HSE06 (partly with r²SCAN force constants) + T-matrix and Boltzmann transport gives H_Te in ZnTe (charge state +1, off-site H (interstitial–vacancy-like), free-carrier scattering neglected, defect concentration 1×10²⁰ cm⁻³) (remark: the same calculation in r2SCAN missed its lab check on dopants that give free carriers; the defect's scattering is probably a little low) an average phonon-defect relaxation rate 1/τ at 0.5 THz, force-constant change only of 0.74 ns⁻¹, an average phonon-defect relaxation rate 1/τ at 1 THz, force-constant change only of 57 ns⁻¹, an average phonon-defect relaxation rate 1/τ at 1.5 THz, force-constant change only of 79 ns⁻¹ and an average phonon-defect relaxation rate 1/τ at 2 THz, force-constant change only of 81 ns⁻¹.
r²SCAN + T-matrix and Boltzmann transport predicts that interstitial As in MgO [Fm-3m] (charge -1, no free-carrier scattering, 1e20 defects/cm³) (remark: this method missed its lab check on dopants that give free carriers; the defect's scattering is probably a little low) has an average phonon-defect relaxation rate 1/τ at 2 THz, force-constant change only of 30 ns⁻¹, an average phonon-defect relaxation rate 1/τ at 3 THz, force-constant change only of 440 ns⁻¹, an average phonon-defect relaxation rate 1/τ at 4 THz, force-constant change only of 540 ns⁻¹, an average phonon-defect relaxation rate 1/τ at 6 THz, force-constant change only of 370 ns⁻¹, an average phonon-defect relaxation rate 1/τ at 8 THz, force-constant change only of 260 ns⁻¹ and an average phonon-defect relaxation rate 1/τ at 12 THz, force-constant change only of 350 ns⁻¹.
PBEsol (partly with r²SCAN force constants) + T-matrix and Boltzmann transport predicts that Mo_Al in AlN (1 × 10^20 defects per cm^3, each with charge -1 and 4 unpaired electrons, no phonon scattering by free carriers) (remark: the same calculation in r2SCAN missed its lab check on dopants that give free carriers; the defect's scattering is probably a little low; leaves out scattering by the defect's spin or reorientation; rough, as an atom is too loosely held to be harmonic; rough, as its distortion may be an artifact of one k-point) has an average phonon-defect relaxation rate 1/τ at 2 THz, force-constant change only of 27 ns⁻¹, an average phonon-defect relaxation rate 1/τ at 3 THz, force-constant change only of 29 ns⁻¹, an average phonon-defect relaxation rate 1/τ at 4 THz, force-constant change only of 160 ns⁻¹, an average phonon-defect relaxation rate 1/τ at 6 THz, force-constant change only of 130 ns⁻¹, an average phonon-defect relaxation rate 1/τ at 8 THz, force-constant change only of 120 ns⁻¹ and an average phonon-defect relaxation rate 1/τ at 12 THz, force-constant change only of 110 ns⁻¹.
PBEsol (partly with r²SCAN force constants) + T-matrix and Boltzmann transport predicts that interstitial N in zinc-blende GeSi [F-43m] (ordered model, charge +1, no free-carrier scattering, 1e20 defects/cm³) (remark: the same calculation in r2SCAN missed its lab check on dopants that give free carriers; rough, as its electronic state depends on the k-points; the real, disordered material conducts heat much less well; rough, as an atom is too loosely held to be harmonic; the force constants are rough) has an average phonon-defect relaxation rate 1/τ at 0.5 THz, force-constant change only of 0.11 ns⁻¹, an average phonon-defect relaxation rate 1/τ at 1 THz, force-constant change only of 6.7 ns⁻¹, an average phonon-defect relaxation rate 1/τ at 1.5 THz, force-constant change only of 50 ns⁻¹, an average phonon-defect relaxation rate 1/τ at 2 THz, force-constant change only of 36 ns⁻¹, an average phonon-defect relaxation rate 1/τ at 3 THz, force-constant change only of 71 ns⁻¹ and an average phonon-defect relaxation rate 1/τ at 4 THz, force-constant change only of 59 ns⁻¹.
PBEsol (partly with r²SCAN force constants) + T-matrix and Boltzmann transport gives Mg_C in 3C-SiC [F-43m] (q = 0, Mg displaced into an interstitial–vacancy-like geometry, n_def = 1 × 10²⁰ cm⁻³) (remark: the same calculation in r2SCAN missed its lab check; from a small supercell, whose images affect the defect strongly) an average phonon-defect relaxation rate 1/τ at 2 THz, force-constant change only of 1.7 ns⁻¹, an average phonon-defect relaxation rate 1/τ at 3 THz, force-constant change only of 17 ns⁻¹, an average phonon-defect relaxation rate 1/τ at 4 THz, force-constant change only of 250 ns⁻¹, an average phonon-defect relaxation rate 1/τ at 6 THz, force-constant change only of 130 ns⁻¹, an average phonon-defect relaxation rate 1/τ at 8 THz, force-constant change only of 210 ns⁻¹ and an average phonon-defect relaxation rate 1/τ at 12 THz, force-constant change only of 220 ns⁻¹.
r²SCAN + T-matrix and Boltzmann transport gives interstitial Al in beta-Ga2O3 [C2/m] (charge +3, no free-carrier scattering, 1e20 defects/cm³) (remark: this method missed its lab check on dopants that give free carriers; the defect's scattering is probably a little low; the longest shear waves are probably too slow) an average phonon-defect relaxation rate 1/τ at 1 THz, force-constant change only of 1.5 ns⁻¹.
PBEsol (partly with r²SCAN force constants) + T-matrix and Boltzmann transport predicts that N_i in ZnO (1 × 10^20 defects per cm^3, each with charge +1 and 2 unpaired electrons, no phonon scattering by free carriers) (remark: the same calculation in r2SCAN missed its lab check on dopants that give free carriers; the defect's scattering is probably a little low; leaves out scattering by the defect's spin or reorientation; from a small supercell, whose images affect the defect strongly) has an average phonon-defect relaxation rate 1/τ at 1.5 THz, force-constant change only of 1.6 ns⁻¹, an average phonon-defect relaxation rate 1/τ at 2 THz, force-constant change only of 9.2 ns⁻¹, an average phonon-defect relaxation rate 1/τ at 3 THz, force-constant change only of 46 ns⁻¹ and an average phonon-defect relaxation rate 1/τ at 4 THz, force-constant change only of 40 ns⁻¹.
r²SCAN + T-matrix and Boltzmann transport gives C on In's site in wurtzite InN [P63mc] (charge +1, C relaxed off the site, no free-carrier scattering, 1e20 defects/cm³) (remark: this method missed its lab check on dopants that give free carriers; the defect's scattering is probably a little low) an average phonon-defect relaxation rate 1/τ at 0.5 THz, force-constant change only of 0.20 ns⁻¹, an average phonon-defect relaxation rate 1/τ at 1 THz, force-constant change only of 6.7 ns⁻¹, an average phonon-defect relaxation rate 1/τ at 1.5 THz, force-constant change only of 120 ns⁻¹, an average phonon-defect relaxation rate 1/τ at 2 THz, force-constant change only of 59 ns⁻¹, an average phonon-defect relaxation rate 1/τ at 3 THz, force-constant change only of 97 ns⁻¹ and an average phonon-defect relaxation rate 1/τ at 4 THz, force-constant change only of 110 ns⁻¹.
HSE06 (partly with r²SCAN force constants) + T-matrix and Boltzmann transport gives Sn_Ga in ZnInGaO4 [R3m] (ordered approximant, net defect charge +1 e, 1×10²⁶ defects/m³, e-ph scattering omitted) (remark: the same calculation in r2SCAN missed its lab check on dopants that give free carriers; the defect's scattering is probably a little low; the real, disordered material conducts heat much less well) an average phonon-defect relaxation rate 1/τ at 0.5 THz, force-constant change only of 0.0026 ns⁻¹ and an average phonon-defect relaxation rate 1/τ at 1 THz, force-constant change only of 0.041 ns⁻¹.
PBEsol (partly with r²SCAN force constants) + T-matrix and Boltzmann transport predicts that La_Sn in rutile SnO2 (defects of charge -1 at 1 × 10²⁰ cm⁻³, no scattering by free electrons or holes) (remark: the same calculation in r2SCAN missed its lab check on dopants that give free carriers; the defect's scattering is probably a little low) has an average phonon-defect relaxation rate 1/τ at 1.5 THz, force-constant change only of 8.7 ns⁻¹, an average phonon-defect relaxation rate 1/τ at 2 THz, force-constant change only of 36 ns⁻¹, an average phonon-defect relaxation rate 1/τ at 3 THz, force-constant change only of 85 ns⁻¹, an average phonon-defect relaxation rate 1/τ at 4 THz, force-constant change only of 99 ns⁻¹, an average phonon-defect relaxation rate 1/τ at 6 THz, force-constant change only of 120 ns⁻¹ and an average phonon-defect relaxation rate 1/τ at 8 THz, force-constant change only of 72 ns⁻¹.
r²SCAN + T-matrix and Boltzmann transport gives Ni_i in InP (charge state +1, 1 unpaired electron, free-carrier scattering neglected, defect concentration 1 × 10²⁰ cm⁻³) (remark: this method missed its lab check on dopants that give free carriers; the defect's scattering is probably a little low; leaves out scattering by the defect's spin or reorientation) an average phonon-defect relaxation rate 1/τ at 0.5 THz, force-constant change only of 0.025 ns⁻¹, an average phonon-defect relaxation rate 1/τ at 1 THz, force-constant change only of 0.86 ns⁻¹, an average phonon-defect relaxation rate 1/τ at 1.5 THz, force-constant change only of 18 ns⁻¹, an average phonon-defect relaxation rate 1/τ at 2 THz, force-constant change only of 49 ns⁻¹ and an average phonon-defect relaxation rate 1/τ at 3 THz, force-constant change only of 37 ns⁻¹.
r²SCAN + T-matrix and Boltzmann transport gives Mn_Ga in GaSb (1 × 10^20 defects per cm^3, each with charge -1 and 5 unpaired electrons, no phonon scattering by free carriers) (remark: this method missed its lab check on dopants that give free carriers; the defect's scattering is probably a little low; leaves out scattering by the defect's spin or reorientation) an average phonon-defect relaxation rate 1/τ at 0.5 THz, force-constant change only of 0.082 ns⁻¹, an average phonon-defect relaxation rate 1/τ at 1 THz, force-constant change only of 2.4 ns⁻¹, an average phonon-defect relaxation rate 1/τ at 1.5 THz, force-constant change only of 42 ns⁻¹, an average phonon-defect relaxation rate 1/τ at 2 THz, force-constant change only of 31 ns⁻¹ and an average phonon-defect relaxation rate 1/τ at 3 THz, force-constant change only of 2.5 ns⁻¹.
PBEsol (partly with r²SCAN force constants) + T-matrix and Boltzmann transport predicts that Ge_Zn in ZnSe (neutral point defects, number density 1·10²⁰ cm⁻³) (remark: the same calculation in r2SCAN missed its lab check; from a small supercell, whose images affect the defect strongly) has an average phonon-defect relaxation rate 1/τ at 0.5 THz, force-constant change only of 0.86 ns⁻¹, an average phonon-defect relaxation rate 1/τ at 1 THz, force-constant change only of 110 ns⁻¹, an average phonon-defect relaxation rate 1/τ at 1.5 THz, force-constant change only of 66 ns⁻¹, an average phonon-defect relaxation rate 1/τ at 2 THz, force-constant change only of 41 ns⁻¹ and an average phonon-defect relaxation rate 1/τ at 3 THz, force-constant change only of 13 ns⁻¹.